First-principles data

Sr6Pd2Pt (space group Pnnm, no. 58); DFT (r2SCAN); average net Bader charge per Sr atom 1.07 e; average net Bader charge per Pd atom -2.14 e; average net Bader charge per Pt atom -2.16 e
LaMnCuP2 (space group I-4m2); DFT (r2SCAN); average net Bader charge per La atom 1.63 e; average net Bader charge per Mn atom 0.82 e; average net Bader charge per Cu atom 0.15 e; average net Bader charge per P atom -1.30 e